Computed values

r2SCAN gives cubic tungsten triselenide (WSe3) [Pm-3m, no. 221] (+0.8% biaxial strain in the (001) plane) (remark: doubtful: the k-mesh, or the interpolation on it, may be too coarse) a distance from tungsten to the closest atom in its first coordination shell of 2.447 Å and a strain perpendicular to the (001) plane of -0.517 %.